{"compound": "(101)-oriented α-cristobalite SiO₂ with 4.9 single surface silanol groups per square nanometer", "system": "etch step (*O)3Si(CH3) + H2O(g) → (*O)2Si(CH3)(OH) + *OH (H2O breaking the Si-O back bond), in-plane cell area of 1.63 nm²", "method": "r2SCAN+rVV10", "slab HOMO energy vs. vacuum before the reaction step [eV]": -7.98, "pre-reaction lowest unoccupied energy level of the slab with respect to vacuum [eV]": -1.35, "μ⊥(TS) − μ⊥(initial surface) per cell, positive toward the vacuum [e Å]": -0.04}